Calculated properties

Within r²SCAN, Zn2InSbO6 (C2/c) is found to have a mean Zn Bader volume of 11.5 Å^3, a mean In Bader volume of 12.6 Å^3, a mean Sb Bader volume of 9.4 Å^3 and a mean O Bader volume of 14.8 Å^3.
HgV2O2F8 (P-1) was studied in r2SCAN+rVV10, where its mean Hg Bader volume equals 16.6 Å^3, its mean V Bader volume equals 6.4 Å^3, its mean O Bader volume equals 15.7 Å^3 and its mean F Bader volume equals 12.8 Å^3.
Mg3Pd12Sn (P4/mmm) was studied in r²SCAN, where its mean Mg Bader volume equals 5.4 Å^3, its mean Pd Bader volume equals 17.9 Å^3 and its mean Sn Bader volume equals 15.2 Å^3.
Within r²SCAN, Mg2IrPt (P4/mmm) is found to have a mean Mg Bader volume of 4.9 Å^3, a mean Ir Bader volume of 25.2 Å^3 and a mean Pt Bader volume of 25.1 Å^3.
Rb2TlAgCl6 (P21/c) was studied in r2SCAN+rVV10, where its mean Rb Bader volume equals 28.3 Å^3, its mean Tl Bader volume equals 17.9 Å^3, its mean Ag Bader volume equals 17.9 Å^3 and its mean Cl Bader volume equals 31.1 Å^3.
Within r2SCAN+rVV10, C9H10AgClN6O4 (P-1) is found to have a mean Ag Bader volume of 20.1 Å^3, a mean C Bader volume of 9.6 Å^3, a mean O Bader volume of 16.7 Å^3, a mean N Bader volume of 15.6 Å^3, a mean H Bader volume of 5.8 Å^3 and a mean Cl Bader volume of 5.4 Å^3.
RaCrS2 (P4/nmm) was studied in r2SCAN+rVV10, where its mean Ra Bader volume equals 30.1 Å^3, its mean Cr Bader volume equals 12.1 Å^3 and its mean S Bader volume equals 29.0 Å^3.
Within r²SCAN, Mg2Rh5CuSi2 (P4/mbm) is found to have a mean Mg Bader volume of 5.7 Å^3, a mean Rh Bader volume of 20.2 Å^3, a mean Cu Bader volume of 11.8 Å^3 and a mean Si Bader volume of 9.5 Å^3.
RbLuTe4 (P4/nbm) was studied in r2SCAN+rVV10, where its mean Rb Bader volume equals 29.8 Å^3, its mean Lu Bader volume equals 15.8 Å^3 and its mean Te Bader volume equals 39.9 Å^3.
Within r²SCAN, HfNiAl3 (Pnma) is found to have a mean Hf Bader volume of 17.0 Å^3, a mean Ni Bader volume of 27.6 Å^3 and a mean Al Bader volume of 11.1 Å^3.
C10H14B2Cl4MnN2O4 (P-1) was studied in r2SCAN+rVV10, where its mean Cl Bader volume equals 29.7 Å^3.
PtTe4Cl (C2/m) was studied in r2SCAN+rVV10, where its mean Pt Bader volume equals 21.1 Å^3, its mean Te Bader volume equals 30.6 Å^3 and its mean Cl Bader volume equals 29.3 Å^3.